Calculated properties

silicon monovacancy near the interface of Si4O5N2 with the (001) face of silicon, 7.7 Å into the Si from interface 1, at a site bonded to 4 Si
functional: TASK
remark: one site in one model; one charge is only metastable; a nearby site is lower; a lower state of another sort isn't counted; a broken-symmetry spin state; the same calculation in HSE06 missed its lab check
+1/0 CTL with respect to the VBM of Si: -0.18 eV

O vacancy with added F near the interface of HfO2/SiO2 on Si(001), 0.1 Å into the amorphous SiO2 from interface 1, the upper (001) face of Si against SiO2
functional: TASK
remark: one site in one model; a metastable level in HSE06; the same calculation in HSE06 missed its lab check
+1/0 CTL with respect to the VBM of Si: 0.73 eV
0/-1 CTL with respect to the VBM of Si: 0.51 eV

oxygen vacancy (V_O) in the vicinity of the SiO2/Si(111) interface, 0.6 Å into the amorphous SiO2 from interface 1, at a site bonded to 2 Si
functional: r²SCAN
remark: one site in one model; one charge is only metastable; the same calculation in HSE06 missed its lab check
+1/0 CTL with respect to the VBM of Si: -1.15 eV

N on Si's site with added H near the interface of HfO2 on Si(001), 1.8 Å into the Si from interface 1, the upper (001) face of Si against HfO2
functional: HSE
remark: one site in one model; a metastable level; the passivant doesn't stay bonded at the defect; includes a wider rearrangement of the stack; its depth differs with its charge; this method missed its lab check
-1/-2 CTL with respect to the VBM of Si: 0.29 eV

silicon monovacancy near the interface of Si2N2O with the (001) face of silicon, 5.2 Å into the Si from interface 1, at a site bonded to 4 Si
functional: r²SCAN
remark: one site in one model; one charge is only metastable; a nearby site is lower; a lower state of another sort isn't counted; the same calculation in HSE06 missed its lab check
+2/+1 CTL with respect to the VBM of Si: -0.37 eV
+1/0 CTL with respect to the VBM of Si: -0.32 eV
-1/-2 CTL with respect to the VBM of Si: 0.91 eV

interstitial O near the interface of Hf0.5Zr0.5O2/SiO2 on Si(001), 0.6 Å into the Si from interface 1, the upper (001) face of Si against SiO2, bonded to 2 Si at charge 0, bonded to 2 Si at charge -2
functional: TASK
remark: one site in one model; its rebonding leaves an atom further out short of a bond; the defect moves or rebonds away from this site; not converged with the cell's size; its depth differs with its charge; the same calculation in HSE06 missed its lab check
0/-2 CTL with respect to the VBM of Si: 0.65 eV

an N vacancy with added 2 H near the interface of Si3N4 on Si(001), 2.1 Å into the amorphous Si3N4 from interface 1
functional: HISS
remark: one site in one model; a metastable level in HSE06; the same calculation in HSE06 missed its lab check
+1/0 CTL with respect to the VBM of Si: 0.70 eV

H interstitial near the interfaces of ZrO2 on SiO2 on Si(001), 0.7 Å into the amorphous SiO2 from interface 2, the first interface of SiO2 with ZrO2, bonded to 1 O at charge +1, bonded to 2 Zr at charge -1
functional: HISS
remark: one site in one model; one charge is only metastable; the H stays a proton, with its electrons on the stack's own atoms; the same calculation in HSE06 missed its lab check
+1/0 CTL with respect to the VBM of Si: 1.51 eV